Simulation summary

According to RPBE//rev-vdW-DF2, the reaction Al(N(CH3)2)3* → Al(N(CH3)2)2* + N(CH3)2* on Al/Rh-terminated RhAl(110) precovered with 12.4 F per nm² (simulation cell of 1.77 nm² in the surface plane) (remark: the layer has a lower arrangement that the search missed; the surface itself rearranges; the layer rearranges into a lower form than its reference; may include a further rebuilding of the surface) has a transition-state energy referenced to the vapour-phase reactant of -0.16 eV. At the r²SCAN+rVV10//rev-vdW-DF2 level, the reaction Al(hfac)(CH3)2* → Al(hfac)(CH3)* + CH3* on Rh(111) (hfac: hexafluoroacetylacetonate) (remark: the same calculation in rev-vdW-DF2 missed its lab check; the barrier may be far too high, as the path may not begin at the reactant's lowest pose; the path may not begin at the reactant's pose; the slab's lower magnetic state isn't used) shows a transition-state energy referenced to the vapour-phase reactant of -3.05 eV. At the optB88-vdW//rev-vdW-DF2 level, the reaction cyclo[C(CCH)CHCHCHCHCH]* → cyclo[C(CCH)CCHCHCHCH]* + H* on Mo(110) precovered with 10.7 O per nm² (simulation cell of 1.12 nm² in the surface plane) (remark: the same calculation in rev-vdW-DF2 missed its lab check on clean surfaces' barriers; the layer has a lower arrangement that the search missed; the layer rearranges into a higher form than its reference, and a lower one may exist; any barrier to entering the layer is left out) shows a transition-state energy referenced to the vapour-phase reactant of -2.06 eV. According to optB88-vdW//rev-vdW-DF2, the reaction Al(CH3)2Cl* → Al(CH3)Cl* + CH3* on Al/Co-terminated CoAl(110) precovered with 1.9 (EtCp) per nm² (simulation cell of 1.6 nm² in the surface plane) (remark: the same calculation in rev-vdW-DF2 missed its lab check on clean surfaces' barriers) has a transition-state energy referenced to the vapour-phase reactant of -1.22 eV. According to RPBE//rev-vdW-DF2, the reaction Ru(C2H5)Cp(CO)2* → Ru(cyclo[CCHCHCHCH])(C2H5)(CO)2* + H* on Ru(0001) precovered with 10.1 O per nm² (1.59 nm² cell) (remark: any barrier to entering the layer is left out) has a transition-state energy referenced to the vapour-phase reactant of 1.82 eV. According to RPBE//rev-vdW-DF2, the reaction HBr* → Br* + H* on Si-terminated ZrSi2(021) (axes c < a < b) (remark: the saddle is mainly another motion than the bond's breaking) has a transition-state energy referenced to the vapour-phase reactant of 0.22 eV. According to optB88-vdW//rev-vdW-DF2, Si-terminated NiSi2(111): SiCl3OC(CH3)(CHC(CH3)(O))* -> SiCl2OC(CH3)(CHC(CH3)(O))* + Cl* (remark: the same calculation in rev-vdW-DF2 missed its lab check) has a transition-state energy referenced to the vapour-phase reactant of -0.88 eV. According to r²SCAN+rVV10//rev-vdW-DF2, the reaction Cu(hfac)2* → Cu(CF3C(O)CC(CF3)O)(hfac)* + H* on Al-terminated θ-CuAl2(001) precovered with 21.9 Cu per nm² (1.83 nm² cell, hfac: hexafluoroacetylacetonate) (remark: the same calculation in rev-vdW-DF2 missed its lab check on clean surfaces' barriers; the surface itself rearranges; counts from the reactant's rearranged layer; the layer is metastable) has a transition-state energy referenced to the vapour-phase reactant of -2.48 eV. According to RPBE//rev-vdW-DF2, the reaction Si3H8* → SiH3SiH2* + SiH3* on Ni/Si-terminated NiSi(111) has a transition-state energy referenced to the vapour-phase reactant of 1.15 eV. According to optB88-vdW//rev-vdW-DF2, AlH2(CH3)(a) → AlH2(a) + CH3(a), IrAl(110), Al/Ir termination (remark: the same calculation in rev-vdW-DF2 missed its lab check; the barrier may be far too high, as the path may not begin at the reactant's lowest pose) has a transition-state energy referenced to the vapour-phase reactant of -2.26 eV. At the r²SCAN+rVV10//rev-vdW-DF2 level, the elementary step WOI4* + * → WOI3* + I* on W(110) (remark: the same calculation in rev-vdW-DF2 missed its lab check; a reactant or product has no intact minimum) shows a transition-state energy referenced to the vapour-phase reactant of -7.90 eV. According to RPBE//rev-vdW-DF2, the splitting of adsorbed SiF3I into adsorbed SiF3 and one iodine adatom on the silicon-terminated (10-11) plane of hexagonal MoSi2 has a transition-state energy referenced to the vapour-phase reactant of 0.74 eV.